Simulation summary

* barium cobalt boride (BaCo4B4) (space group P42/n): r²SCAN magnetization M 0.2 μB/atom
* La2Mn2Si2N (space group C2/m): r²SCAN magnetization M 0.0 μB/atom
* barium iridium gallium nitride (Ba2IrGaN) (space group P4/mmm): r2SCAN+rVV10 magnetization M 0.0 μB/atom
* manganese indium iodide (Mn3InI8) (space group R-3m): r2SCAN+U+rVV10 magnetization M 1.2 μB/atom
* YNiRh4Ga2 intermetallic (space group P4/mmm): r²SCAN magnetization M 0.0 μB/atom
* RbCeSi2O6 (space group C2/c): r2SCAN+U magnetization M 0.1 μB/atom
* silver nickel gold oxide (AgNiAuO4) (space group Imma): r2SCAN+U magnetization M 0.2 μB/atom
* Ca4La (space group R-3m): r²SCAN magnetization M 0.0 μB/atom
* Ta4VFe3 intermetallic (space group Pmmm): r²SCAN magnetization M 0.0 μB/atom
* Tl4Ce3PuSe8 (space group R-3m): r2SCAN+rVV10 magnetization M 0.5 μB/atom
* MnPt5Cu2 (space group I4/mmm): r²SCAN magnetization M 0.7 μB/atom
* W2RuB2 (space group Immm): r²SCAN magnetization M 0.0 μB/atom